DFT results

orthorhombic SrCaPt2Ge2Si4 (Amm2, no. 38) was studied in HSE06, where its enthalpy of formation equals -0.7 eV atom⁻¹.